Computed values

Within PW91, monoclinic HgZnSeSO₈ (Pm, no. 6) (remark: doubtful: the cell and its end members may not have kept one structure) is found to have a formation energy referenced to the Pm phases of HgZnSe₂O₈ and HgZnS₂O₈ of -5.561 meV atom⁻¹.